Calculated properties

## α-cristobalite SiO2(101) with 4.9 Si-H groups per nm², surface Si atom (bonded to 3 O, and to O of the adsorbate; 0.1 Å below the adsorbate-free surface's top heavy atom) beside reacted O2 (turned into HO2 (with H from the slab, on Si)), at a coverage of 0.61/nm²
r2SCAN+rVV10 results
remark: other products may be lower
shortest bond length Si-O: 1.61 Å
longest bond length Si-O: 1.62 Å
bond length Si-O (to the adsorbate): 1.65 Å

## clean TiN(100), Si atom (bonded to 3 O and C, and to N of the surface) of intact adsorbed Si(nPr)(OMe)3, at a coverage of 0.56/nm²
r2SCAN+rVV10 results
shortest bond length Si-O: 1.71 Å
longest bond length Si-O: 1.83 Å
bond length Si-C: 1.90 Å
bond length Si-N (to the surface): 1.78 Å
height above the adsorbate-free surface's top heavy atom: 2.0 Å